First-principles data

DFT (PBEsol) gives AsAu$_2$O$_8$P (C2, No. 5) (uniaxial strain ε = +3.6% along [010]) a minimum optical phonon frequency ω$_{min}$ at the Γ point (imaginary modes negative) of 87.92 cm^-1, an average high-frequency dielectric constant of 4.120 and a direction-averaged n(0) of 2.030.
SevenNet-l3i5 (machine-learned potential) gives CaCuS$_3$Y (C2/m, No. 12) a minimum optical phonon frequency ω$_{min}$ at the Γ point (imaginary modes negative) of -28.82 cm^-1.
DFT (PBEsol) gives wolframite InO$_4$Ta (P2/c, No. 13) (biaxial ε$_∥$ = +0.5%, (001) plane) a minimum optical phonon frequency ω$_{min}$ at the Γ point (imaginary modes negative) of 104.3 cm^-1.
HSEsol predicts that CuInNiTi (F$\bar{4}$3m, No. 216) has a minimum optical phonon frequency ω$_{min}$ at the Γ point (imaginary modes negative) of 140.6 cm^-1.
DFT (LDA) gives AlSnTe3 (P-31m) (+2% biaxial strain in the (0001) plane) a minimum optical phonon frequency ω$_{min}$ at the Γ point (imaginary modes negative) of 31.39 cm^-1.
DFT (r2SCAN) gives Al$_2$CuNiPt$_2$ (R3m, No. 160) (shear strain of +6.75% between the [1$\bar{1}$00] and [11$\bar{2}$0] directions) a minimum optical phonon frequency ω$_{min}$ at the Γ point (imaginary modes negative) of 62.14 cm^-1.
hybrid DFT (HSE06) gives AcF$_6$Ga (R$\bar{3}$m, No. 166) (at 4 GPa) a minimum optical phonon frequency ω$_{min}$ at the Γ point (imaginary modes negative) of -67.19 cm^-1.
DFT (PBEsol) predicts that Ru3CdSiGe (I4/mmm) (on the lattice of Ru3ZnSiGe) has a minimum optical phonon frequency ω$_{min}$ at the Γ point (imaginary modes negative) of 49.68 cm^-1.
DFT (r2SCAN) gives Ge$_7$Si$_3$Sn$_2$ (P3m1, No. 156) a minimum optical phonon frequency ω$_{min}$ at the Γ point (imaginary modes negative) of 38.54 cm^-1.
rev-vdW-DF2 predicts that GeTe$_2$Zn (P3m1, No. 156) (remark: doubtful: two programs disagree under rev-vdW-DF2) has a minimum optical phonon frequency ω$_{min}$ at the Γ point (imaginary modes negative) of 49.56 cm^-1.
DFT (PBEsol) gives AuGe$_4$Ni$_4$PdRh$_2$ (I4mm, No. 107) (biaxial ε$_∥$ = -0.8%, (001) plane) a minimum optical phonon frequency ω$_{min}$ at the Γ point (imaginary modes negative) of 63.17 cm^-1.
HSE12 gives ordered Cs$_{0.5}$K$_{0.5}$Br (R$\bar{3}$m, No. 166) (at 3 GPa) a minimum optical phonon frequency ω$_{min}$ at the Γ point (imaginary modes negative) of 76.89 cm^-1.
MACE-MPA-0 (machine-learned potential) gives Cr$_3$MoW$_2$ (Amm2, No. 38) a minimum optical phonon frequency ω$_{min}$ at the Γ point (imaginary modes negative) of 122.9 cm^-1.
DFT (LDA) gives beta-MoB (Cmcm) a minimum optical phonon frequency ω$_{min}$ at the Γ point (imaginary modes negative) of 204.7 cm^-1.
SevenNet-0 (machine-learned potential) gives IrPt2Cu (Pmmm) (remark: doubtful: it relaxed to a cell whose proportions differ from the given one's by over 8%) a minimum optical phonon frequency ω$_{min}$ at the Γ point (imaginary modes negative) of 70.55 cm^-1.
PET-OMat-S (machine-learned potential) predicts that As$_2$SbSc$_6$Se$_3$ (C2/m, No. 12) has a minimum optical phonon frequency ω$_{min}$ at the Γ point (imaginary modes negative) of 74.32 cm^-1.
hybrid DFT (HSE06) predicts that HgSeTe$_2$Zn$_2$ (Cm, No. 8) has a minimum optical phonon frequency ω$_{min}$ at the Γ point (imaginary modes negative) of 35.32 cm^-1.
r²SCAN+D3(BJ) gives H2HgNCl (Pmma) (+0.5% uniaxial strain along [010]) a minimum optical phonon frequency ω$_{min}$ at the Γ point (imaginary modes negative) of 45.05 cm^-1.
PET-OMAD-S (machine-learned potential) gives Ge9C (R3m) (+1.6% uniaxial strain along [0001]) a minimum optical phonon frequency ω$_{min}$ at the Γ point (imaginary modes negative) of 43.31 cm^-1.
PET-MAD-S 1.6 (machine-learned potential) gives MgCd7SSe7 (P3m1) a minimum optical phonon frequency ω$_{min}$ at the Γ point (imaginary modes negative) of 18.65 cm^-1.
PET-OMAD-S (machine-learned potential) gives Pb$_2$Se$_4$SnZn (P2/m, No. 10) a minimum optical phonon frequency ω$_{min}$ at the Γ point (imaginary modes negative) of -31.33 cm^-1.
HISS predicts that SrMgZnGa2 (I-4m2) (at 2 GPa) has a minimum optical phonon frequency ω$_{min}$ at the Γ point (imaginary modes negative) of 101.4 cm^-1.
DFT (PBEsol) predicts that Cd$_4$S$_6$SeZn$_3$ (R3m, No. 160) (at 1 GPa) has a minimum optical phonon frequency ω$_{min}$ at the Γ point (imaginary modes negative) of 23.83 cm^-1.
DFT (r2SCAN) gives ordered Cd$_{0.75}$Hg$_{0.25}$Te (R3m, No. 160) a minimum optical phonon frequency ω$_{min}$ at the Γ point (imaginary modes negative) of 19.66 cm^-1.